Calculations on Sc2RhNi (No. 123) (in the unit cell of Sc2RhPd) with HSE yield a calculated band-gap energy of 0.00 eV.
With HSE, we obtain for CaFeCoP2 (No. 119) a calculated band-gap energy of 0.00 eV.